[PET-OMat-S (machine-learned potential)] ZrPtSb (space group #62): lowest optical phonon at the zone centre (negative if imaginary) = 46.79 cm⁻¹
[PBEsol] MgCdHg₂Se₄ (space group #2), (010) in-plane biaxial strain of -2.4%: hole mass (harmonic mean over directions) = 0.501 m_e, energy relative to the unstrained cell = 4.729 meV/atom, mean in-plane stress, positive in tension = -1.235 GPa
[r2SCAN+D3(BJ)] C₁₅H₁₅N₃O₂ (space group #2), under 4 GPa pressure: hole mass (harmonic mean over directions) = 2.179 m_e
[optB88-vdW] SrMoO4 (space group I41/amd): calculated smallest direct gap = 3.716 eV
[HSE12s] InAlTeS₂ (space group #8): calculated band gap = 1.12 eV
[mBEEF] Sr₂CoZnO₂Te₂ (space group #156): volume = 23.6 Å³ per atom
[SevenNet-0 (machine-learned potential)] ZrTiN2 (space group Cm): formation energy = -1.71 eV per atom
[MGGAC] Ag₃SF₂ (space group #71): density of states within about 0.2 eV of the Fermi level = 0.313 states/eV per atom
[MACE-MPA-0 (machine-learned potential)] Sc2AgCu2 (space group I4/mmm): formation energy = -0.25 eV per atom
[PBEsol] Ho₂CN₂O₂ (space group #164), under 10 GPa pressure: net magnetic moment = 1.14 μB per atom
[PBEsol] PbMn₂Cl₆ (space group #162), uniaxial strain ε = -2% along [0001]: mean electron effective mass = 1.28 electron masses
[PBEsol] AuAg₂Te₂ (space group #12), +2.4% (010) biaxial strain, out-of-plane dimension fixed: mean distance to the nearest neighbour = 2.757 Å, shortest distance from Au to its first shell of neighbours = 2.708 Å, longest distance from Au to its first shell of neighbours = 2.956 Å